DFT results

At the PBE+U level, VNi2AlO6 (R3) shows a maximum site-projected spin moment of 1.789 Bohr magnetons. At the DFT (PBE) level, In4Co2Lu5 (Pbam) shows a maximum site-projected spin moment of 0.000 Bohr magnetons. At the r2SCAN meta-GGA level, PtBi2Ni3O8 (P-1) shows a maximum site-projected spin moment of 1.580 Bohr magnetons. According to DFT (PBE), CaMnO2 (C2/m) (-2.4% biaxial strain in the (001) plane) has a maximum site-projected spin moment of 4.406 Bohr magnetons and a ⟨σ∥⟩ (tension positive) of -6.399 GPa.